Calculations on GaVO4 [C2/m, No. 12] (in the unit cell of GaNbO4) with OFR2 (remark: doubtful) yield an electron effective mass of 2.59 electron masses.
With HSE06, we obtain for Sc5Sn4 [C2/m, No. 12] a volume of 22.9 Å³ per atom.
Calculations on MoPd3Si5 [P3m1, No. 156] with PBEsol yield a bulk modulus of 149 GPa.
Calculations on HfTa2VS8 [P2/m, No. 10] with HSE03 yield a largest spin moment on one atom of 1.772 μB.